Compound; Symmetry; System; Theory; Remark; Result
RbScTe2; R-3m, #166; +0.5% strain applied along the [1-100] axis; DD-RSH-CAM+SOC; -; computed minimum vertical band gap 2.368 eV
ScSeCl; P6_3mc, #186; -; MACE-MPA-0+D3(BJ) (machine-learned potential); -; volume 24.6 Å^3/atom
CsKS; P4_2/mmc, #131; -; PBEsol; -; "hole effective mass m_h* harmonically averaged over directions 1.805 m₀; Voigt–Reuss–Hill shear modulus 5.42 GPa; Young's modulus (Voigt–Reuss–Hill average) 14.73 GPa; elastic stiffness constant C11 26.30 GPa; elastic stiffness constant C12 15.10 GPa"
ZnMoN2; P6_3/mmc, #194; +1.5% (10-10) biaxial strain; PBEsol; -; "E_strain 6.902 meV per atom; half-trace of the in-plane stress tensor (compression negative) 7.393 GPa"
LuCoC2; Amm2, #38; -; SCAN+rVV10; -; density of states N(E) averaged over approximately E_F ± 0.2 eV 0.347 states/eV per atom
BeZn4SeTe4; Imm2; +1.5% biaxial strain in the (001) plane; vdW-DF3-opt1; -; computed minimum vertical band gap 1.293 eV
SnGeAs2; Cm; -; HSE06+D3(BJ); -; computed band gap E_g 0.71 eV
ZnAt2; I-42d, #122; -; rev-vdW-DF2; -; volume 40.9 Å^3/atom
Ru3TiAl2; P-3m1; -; PET-OMAD-S (machine-learned potential); -; volume 13.5 Å^3/atom
Pt2Zn2Si; P-3m1, #164; lattice fixed to that of Pt2Zn2Ge; BLYP; doubtful: it relaxed to a cell whose proportions differ from the given one's by over 8%; density of states N(E) averaged over approximately E_F ± 0.2 eV 0.353 states/eV per atom
V2MoCr; Fm-3m, #225; +1.5% strain applied along the [110] axis; MACE-MPA-0 (machine-learned potential); -; volume 13.5 Å^3/atom
wolframite NiWO4; -; +1% (001) biaxial strain; PBEsol; not the ground state; magnetic moment per atom 0.33 μB/atom
CsVCl6; F-43m, #216; -; PBEsol; -; bulk modulus 6 GPa
Si5C3Ge2; I-4m2, #119; -; r2SCAN-L; -; enthalpy of formation 0.21 eV per atom
TiZrIn; P6_3/mmc, #194; -; MS1; -; enthalpy of formation -0.30 eV per atom
Sr2PdSn3; Cm, #8; -; HSE06; -; bulk modulus 51 GPa